Computed values

HISS run on EuAu2Ge2 (I4/mmm), (100) surface, 6.6 Å film finished: magnetic moment = 1.46 μB per atom
LDA run on Ta2VFe (110) surface (#123), 8.7 Å thick layer finished: magnetic moment = 0.00 μB per atom
PBEsol run on Fe4Co3, (001) thin film, approximately 10 Å thick, {100} in cubic notation, with ruthenium replacing the outermost iron finished: magnetic moment = 1.85 μB per atom
PBEsol run on Rb2CoF6 (#225) finished: magnetic moment = 0.11 μB per atom
PBEsol run on IrCo3Ni (#8) finished: magnetic moment = 1.16 μB per atom
HSE12 run on VSnS4 (001) surface (#14), 12.4 Å thick layer finished: magnetic moment = 0.19 μB per atom
r²SCAN run on CoPtCu2 (110) surface (#99), 3.8 Å thick layer finished: magnetic moment = 0.60 μB per atom
HSE03 run on rock-salt CrN (001) surface (#225), 6.1 Å thick layer (remark: not the ground state) finished: magnetic moment = 1.50 μB per atom
HSE06 run on BaIrPtO6 (#149) finished: magnetic moment = 0.33 μB per atom
LDA run on MnCr3Pt12 (#229) finished: magnetic moment = 0.74 μB per atom
r²SCAN run on Hf2CoNi6 (001) surface (#12), 17.8 Å thick layer finished: magnetic moment = 0.27 μB per atom
HSE06 run on SrNiF4 (010) surface (#36), 14.3 Å thick layer (remark: not the ground state) finished: magnetic moment = 0.33 μB per atom